Simulation summary

We ran PBE+D3(BJ) on SSeTe2VW (P3m1) (2/2 superlattice) and found that its net magnetic moment is 0.13 μB per atom.
We ran GGA-PBEsol on Al2Ga2P2AsSb (P-4) (2 + 2 superlattice) and found that its hole mass (harmonic mean over directions) is 0.197 m_e.
When a two-dimensional crystal of NbSSe (two monolayers stacked with a 180° twist, selenium over hollow sites) is calculated with GGA-PBE, the density of states within about 0.2 eV of the Fermi level is 0.874 states/eV per atom.
When cubic perovskite LaO3Ti is calculated with GGA-PBEsol, the density of states within about 0.4 eV of the Fermi level is 0.395 states/eV per atom.
When CoGe2LaNi (P4/nmm) (1/1 superlattice) is calculated with GGA-PBE, the density of states within about 0.4 eV of the Fermi level is 0.815 states/eV per atom, the spin polarisation near the Fermi level is 3.85 % and the largest spin moment on one atom is 0.615 μB.
We ran r²SCAN on O4TiW (Cmmm) (remark: doubtful: it includes the strain energy of another functional's geometry) and found that its formation energy is -2.64 eV per atom.
When Mn3Fe3Sn2 (P-6m2) is calculated with GGA-PBEsol, the density of states within about 0.4 eV of the Fermi level is 0.902 states/eV per atom, the spin polarisation near the Fermi level is 13.65 % and the largest spin moment on one atom is 1.875 μB.
When ScTlSeS (P21/m) (2 + 2 superlattice) is calculated with GGA-PBEsol, the mean distance from Se to its 3 nearest neighbours is 2.706 Å and the mean distance from S to its 3 nearest neighbours is 2.575 Å.
When a two-dimensional crystal of S2Sn (bilayer, 180° twist, S on top of Sn) is calculated with HSEsol, the theoretical smallest direct gap is 2.429 eV.
When BiScO3 (R3c) is calculated with GGA-PBEsol, the formation energy is -2.46 eV per atom.
We ran r²SCAN on AgAl (Pmma) (1/1 superlattice) and found that its density is 6.833 g/cm³, its mean distance to the nearest neighbour is 2.821 Å, its lattice constant a is 9.442 Å, its lattice constant b is 2.836 Å, its lattice constant c is 4.895 Å and its mean distance from Ag to its 12 nearest neighbours is 2.852 Å.
When Ge2PdPt (Pmc21) is calculated with GGA-PBEsol, the volume is 16.0 Å³ per atom.
We ran PW91 on AlCu2O4Sc (P-3m1) (1/1 superlattice) (remark: doubtful: it includes the strain energy of another functional's geometry) and found that its formation energy is -2.18 eV per atom.
When Cr2N4TiZr (P4/mmm) (1/1 superlattice) is calculated with GGA-PBE, the net magnetic moment is 0.67 μB per atom.
We ran DFT-LDA on Li4TeSeO6 (P1) (2 + 2 superlattice) and found that its mean distance from Se to its 3 nearest neighbours is 1.735 Å.
We ran SevenNet-0 (machine-learned potential) on AgNaTe (P4/nmm) and found that its bulk modulus is 24 GPa.